CsCl-type RuAl, under uniaxial strain of -0.8% in the [001] direction; GGA-PBEsol (remark: without LO-TO splitting); highest-frequency Γ mode without LO–TO splitting: 326 cm⁻¹
VZrS2Se2 [No. 156]; GGA-PBE (remark: doubtful: it includes the strain energy of another functional's geometry); enthalpy of formation: -1.1 eV/atom